## Cl at the Σ5 (210)/[001] symmetric tilt GB in body-centred cubic W, one segregated atom for every 0.90 nm² of boundary
r2SCAN results
remark: not checked against measurements; the fracture surfaces are metastable
free-surface segregation energy, ΔE_seg^FS, relative to substitutional solute in bulk W, with the solute where cleavage leaves it (negative = segregation favored): -7.80 eV